- chalcopyrite CuInSe2(110) surface [I-42d, #122], film thickness 6.1 Å: PBEsol EA 4.55 eV [lab value: CuInSe2 (chalcopyrite, I-42d): electron affinity = 4.58 eV (300 K)]
- monoclinic PtPdSe2S2(010) surface [P21/c, #14], film thickness 5.6 Å: HSE06@PBE EA 5.01 eV
- cerussite (PbCO3) [Pnma, #62], (001) facet, film thickness 12.8 Å: HSE06@PBE EA 2.32 eV
- α-SnO [P4/nmm, #129], 2D sheet, 2-layer-thick film: LDA EA 3.66 eV [lab value: SnO (P4/nmm): electron affinity = 3.8 eV (printed film about 4 nm thick, UPS)]
- orthorhombic HfZrO4(010) surface [Pmmn, #59], film thickness 3.6 Å: HSE06@PBE EA 1.87 eV
- WZ AlAs(10-10) surface, film thickness 13.9 Å: HSE06@PBE EA 3.59 eV [lab value: AlAs (F-43m): electron affinity = 3.5 eV (approximate value)]
- In3P2Sb [P3m1], (11-20) surface, 8.6 Å film: HSE06 EA 3.63 eV
- InGaAlP3 [P3m1], (11-20) surface, 5.9 Å film: PBEsol EA 4.98 eV
- Sc2Se2Te, neutral Se vacancy defect (v_Se) (6-fold site) in a sheet, 35-site supercell: PBE (remark: doubtful) EA 4.84 eV
- orthorhombic Ag2GeS3(100) surface [Cmc21, #36], film thickness 5.8 Å: PBEsol EA 4.19 eV
- zinc-blende SiGe(110) surface, 5.9 Å thick hydrogen-passivated film: WC EA 3.24 eV
- chalcopyrite CdSnAs2 [I-42d], (110) surface, 4.3 Å film: r²SCAN EA 4.19 eV [lab value: CdSnAs2 (I-42d): electron affinity = 4.9 eV]
- MoSe2, sheet: BLYP EA 3.57 eV
- BiSbSe3, sheet: PBE+D3(BJ) (remark: doubtful) EA 5.24 eV
- MoSeTe, 2D sheet: HSE06 (remark: doubtful) EA 3.97 eV
- tetragonal SnSiO4(110) surface [I41/amd, #141], film thickness 11.6 Å: PBEsol EA 6.23 eV